Computed values

Task: estimate the ωB97X-D3(BJ) result for gaseous Mo(N(CH3)2)3Cl.
Answer: μ 3.88 D

Q: What does PBE0-D3(BJ) give for gaseous [Cu(OEt)]2?
A: The μ is 4.36 D, the orbital energy of the HOMO is -5.69 eV, the calculated HOMO-LUMO energy gap is 4.11 eV, the zero-point vibrational correction is 366.0 kJ/mol, the entropy at 298 K and standard pressure is 448 J/(mol K) and the harmonic frequency of the strongest IR band is 1134 cm-1.

Q: What does scalar-relativistic r2SCAN give for the As + Rb system (two neutral atoms in free space) (lowest-lying state found, taken as positive with the positive pole at Rb)?
A: The dipole moment with the atoms 0.7 Å apart is 3.04 D, the dipole moment with the atoms 0.8 Å apart is 3.39 D, the dipole moment with the atoms 0.9 Å apart is 3.70 D, the dipole moment with the atoms 1 Å apart is 3.96 D, the dipole moment with the atoms 1.1 Å apart is 4.22 D and the dipole moment with the atoms 1.2 Å apart is 4.49 D.

Task: estimate the PBE0-D3(BJ) result for gaseous SiMe2(OH)2.
Answer: μ 0.26 D, orbital energy of the HOMO -8.27 eV, calculated HOMO-LUMO energy gap 7.91 eV, zero-point vibrational correction 269.3 kJ/mol, entropy at 298 K and standard pressure 358 J/(mol K) and harmonic frequency of the strongest IR band 901 cm-1